Simulation summary

formula  space group  system  method  result
monoclinic AlGa3Sc2N6  Cm  -  AM05  formation energy -1.12 eV/atom
rhombohedral ordered CdI1.5Cl0.5  R-3m  ultrathin sheet, 2L  PBE+D3(BJ)  cleavage energy 0.20 J/m2